GGA-PBEsol run on CaAuAs (P6̄m2), uniaxial [11̄00] strain of -1.2% finished: mean density of states in a window of roughly ±0.2 eV centred on EF = 0.294 states/eV per atom, mean magnitude of the group velocity on the Fermi surface = 4.596 10⁵ m/s, strain energy = 0.943 meV atom⁻¹, axial stress under uniaxial loading (tensile positive) = -1.221 GPa
MACE-MPA-0+D3(BJ) (machine-learned potential) run on Mg₂LiAlSe₄ (I4̄2m) (remark: without LO-TO splitting) finished: maximum zone-center phonon frequency (no LO-TO splitting) = 361 1/cm
r²SCAN run on Nb2W7 (P-3m1) (remark: doubtful) finished: mean density of states in a window of roughly ±0.2 eV centred on EF = 0.350 states/eV per atom
GGA-PBEsol run on Hf₄ZrSnN₈ (Amm2), uniaxial [010] strain of +2.4%, laterally clamped finished: calculated lowest direct bandgap = 0.496 eV
SevenNet-0 (machine-learned potential) run on Y3Cu2Pd2Ga4 (Cm), +3% biaxial strain in the (001) plane finished: strain energy = 7.265 meV atom⁻¹, mean in-plane stress σ∥ (positive = tensile) = 2.102 GPa
PET-OMat-S (machine-learned potential) run on SrCu₂SiS₄ (P4̄2c) finished: volume per atom = 21.5 Å3/atom
HSE run on MgPb4S5 (R-3m), -1.5% uniaxial strain along [11-20] finished: calculated band gap Eg = 0.64 eV
HSE run on La₂Rh₄PdBi₃ (P4̄m2) finished: volume per atom = 21.8 Å3/atom
r²SCAN+SOC run on CrSn₂ (P6₂22), +1.5% biaxial strain parallel to (0001) finished: mean density of states in a window of roughly ±0.2 eV centred on EF = 0.635 states/eV per atom, largest atomic spin magnetic moment = 3.485 μB, max. abs. orbital moment on a single atom = 0.018 μB
DFT-LDA run on PtPdSe3S (P-1), P-1 order with 42% unlike pairs (remark: doubtful: it includes the strain energy of another functional's geometry) finished: total-energy difference E − E(ordered Cm) = 4.682 meV atom⁻¹
PET-OMAD-S (machine-learned potential) run on Mg₂Sn₄Se₅Te (P3m1) finished: volume per atom = 25.3 Å3/atom
optPBE-vdW run on RbZnInCl6 (P312) finished: conduction-band effective mass = 0.68 m0
SevenNet-0+D3(BJ) (machine-learned potential) run on SrLi₂Se₂ (I4₁/amd) finished: bulk modulus = 37 GPa
r²SCAN run on stannic oxide (Pbca) finished: mass per unit volume = 6.573 g/cm³, mean nearest-neighbour (NN) spacing = 2.048 Å, lattice parameter a = 5.491 Å, unit cell dimension b = 9.649 Å, unit cell dimension c = 5.748 Å, average distance from the Sn site to its 6 nearest neighbors = 2.068 Å [experimental value: SnO2 (tetragonal, P42/mnm): density 7 g/cm³]
GGA-PBEsol run on Fe4Pd4Pt5 (I4/m) finished: mean density of states in a window of roughly ±0.4 eV centred on EF = 0.897 states/eV per atom, spin polarisation in the vicinity of the Fermi level = -33.57 %, largest atomic spin magnetic moment = 3.064 μB
PET-OMAD-S (machine-learned potential) run on Y₂GaInN₄ (Cmmm) finished: shear modulus (VRH average) = 93.54 GPa, modulus of elasticity (Hill average) = 228.8 GPa, Poisson's ratio from the Hill-averaged bulk and shear moduli = 0.223, longitudinal wave velocity of the polycrystalline aggregate = 6.308 km/s, aggregate shear-wave velocity VS = 3.765 km/s, Debye temperature ΘD from the average sound velocity = 525.5 K